Simulation summary

compound  case  functional  remark  average Born effective charge of O along the a axis [e]  avg. O Born effective charge (BEC, bb component) [e]  mean O Born charge Z* parallel to the c axis [e]
anatase TiO2 with 4 Ti replaced by Te in a supercell of 8 formula units  one quasi-random cell, stress-free, space group P1, the ideal anatase cell's axes a ≤ b  PBEsol on r²SCAN+rVV10 geometries  not checked against measurements; the anatase cell is partly reconstructed; functionals give different forms of the anatase cell  -2.73  -2.45  -2.70
anatase TiO2 with 4 Al for Ti and 4 Ta for Ti in 8 formula units  lowest arrangement found, stress-free, space group P2/c, the ideal anatase cell's axes a ≤ b  PBEsol on r²SCAN+rVV10 geometries  not checked against measurements  -2.30  -2.30  -2.28